MgCuAs in P3m1, #156 was studied in PET-OMat-S (machine-learned potential), where its formation energy per atom equals -0.3 eV/atom. Within DFT (PBEsol), YCo₂BGe in I4mm, #107 (remark: without LO-TO splitting) is found to have a maximum zone-center phonon frequency (no LO-TO splitting) of 506 cm⁻¹.